Simulation summary

Q: What does DFT-PBEsol give for Al substituting for Sc at the Σ11 (113)[1-10] symmetric tilt grain boundary in L12 Al3Sc (0.9 solute atoms per nm²) (remark: not checked against measurements)?
A: The minimum E<sub>seg</sub> with respect to an equivalent bulk Al<sub>3</sub>Sc site (negative if bound) is -0.93 eV.